Calculated properties

We ran r²SCAN on HSE06 geometries on W on the Hf site paired with Ga on the Hf site in ordered Hf₀.₅Zr₀.₅O₂ in Pc (polar orthorhombic phase, Hf and Zr in alternate (001) planes, charge -1, spin 1, about C1 symmetry, nucleus: Zr with 7 O at 2.02 to 2.31 Å, 3.41 Å from the atom with the most spin) and found that its spin-up minus spin-down electron count in the atom's Voronoi cell is 0.007 electrons. We ran r²SCAN on HSE06 geometries on Sc on Hf's site next to a vacancy of O in monoclinic HfO2 in P21/c (charge 0, spin 1/2, on the O site with 3 Hf at a mean 2.08 Å, about C1 symmetry, nucleus: Hf with 6 O at 2.03 to 2.22 Å, with the most spin) and found that its spin-up minus spin-down electron count in the atom's Voronoi cell is 0.287 electrons. When Nb on Zr's site next to Sc on Zr's site in monoclinic ZrO2 in P21/c (charge +1, spin 1/2, about C1 symmetry, nucleus: Nb with 7 O at 1.87 to 2.32 Å, part of the defect, 4.27 Å from the atom with the most spin) is calculated with DD-PBE0 on HSE06 geometries (remark: a lower, rearranged state exists), the spin-up minus spin-down electron count in the atom's Voronoi cell is -0.001 electrons. We ran DFT-HSE06 on Mg on the B site paired with a B-on-N antisite defect in hexagonal BN (at the measured lattice, charge +2, spin 1/2, about Cs symmetry, nucleus: Mg with 3 N at 2.15 to 2.18 Å and 1 B at 2.28 Å, part of the defect, 2.28 Å from the atom with the most spin) and found that its spin-up minus spin-down electron count in the atom's Voronoi cell is 0.067 electrons, its s contribution to the site's PAW-sphere spin magnetisation is 0.010 electrons, its l = 1 component of the spin population in the atom's PAW sphere is 0.004 electrons and its Nd↑ − Nd↓ in the atom's PAW sphere is 0.005 electrons. When Be on the C site in 4H-SiC (4H polytype, charge -1, spin 1/2, on the quasi-cubic site of C, about Cs symmetry, nucleus: Si with 3 C at 1.88 to 1.92 Å and 1 Be at 2.02 Å, 2.02 Å from the atom with the most spin, mean of 2 alike) is calculated with PBEsol on HSE06 geometries, the spin-up minus spin-down electron count in the atom's Voronoi cell is 0.142 electrons. When a Sb-vacancy complex in Ge (at the measured lattice, charge -2, spin 1/2, about Cs symmetry, nucleus: Ge with 4 Ge at 2.46 to 2.52 Å, 4.46 Å from the atom with the most spin, mean of 2 alike) is calculated with PBEsol on HSE06 geometries (remark: probably depends on the cell's size), the spin-up minus spin-down electron count in the atom's Voronoi cell is 0.012 electrons. When Li at an interstitial site paired with C on the Si site in α-quartz SiO₂ (charge 0, spin 1/2, about C1 symmetry, nucleus: Si with 4 O at 1.61 to 1.64 Å, 2.66 Å from the atom with the most spin) is calculated with PBEsol on HSE06 geometries, the spin-up minus spin-down electron count in the atom's Voronoi cell is 0.007 electrons. When a vacancy on the Ga sublattice paired with Sn on the Ga site in GaAs (charge -1, spin 1/2, about C1 symmetry, nucleus: As with 3 Ga at 2.45 to 2.46 Å, with the most spin) is calculated with DD-PBE0 on HSE06 geometries (remark: probably depends on the cell's size; sensitive to the k-mesh), the spin-up minus spin-down electron count in the atom's Voronoi cell is 0.362 electrons. We ran DFT-HSE06 on Ca on Sn's site in rutile SnO2 in P42/mnm (charge +1, spin 3/2, about Cs symmetry, nucleus: Sn with 6 O at 1.99 to 2.15 Å, 2.15 Å from the atom with the most spin) (remark: the ground state is unsure) and found that its spin-up minus spin-down electron count in the atom's Voronoi cell is -0.006 electrons, its s contribution to the site's PAW-sphere spin magnetisation is -0.003 electrons, its l = 1 component of the spin population in the atom's PAW sphere is -0.007 electrons, its Nd↑ − Nd↓ in the atom's PAW sphere is -0.003 electrons and its f component of the site's PAW-sphere spin magnetisation is 0.001 electrons. We ran PBEsol on HSE06 geometries on Y on the Al site paired with Y on the Al site in AlN (charge -1, spin 1/2, about Cs symmetry, nucleus: Al with 4 N at 1.86 to 1.94 Å, 3.08 Å from the atom with the most spin) and found that its spin-up minus spin-down electron count in the atom's Voronoi cell is 0.112 electrons. We ran r²SCAN on HSE06 geometries on a vacancy on the O sublattice paired with Zn on the Al site in alpha-Al₂O₃ (charge +2, spin 1/2, about C1 symmetry, nucleus: O with 3 Al at 1.84 to 2.03 Å and 1 Zn at 2.01 Å, 2.55 Å from the atom with the most spin) and found that its spin-up minus spin-down electron count in the atom's Voronoi cell is 0.151 electrons. When a vacancy on the O sublattice paired with F on the O site in zircon-type HfSiO₄ (charge 0, spin 1/2, about Cs symmetry, nucleus: Hf with 6 O at 2.09 to 2.26 Å and 1 F at 2.27 Å, 3.05 Å from the atom with the most spin) is calculated with PBEsol on HSE06 geometries (remark: this charge is never the stable one), the spin-up minus spin-down electron count in the atom's Voronoi cell is 0.163 electrons.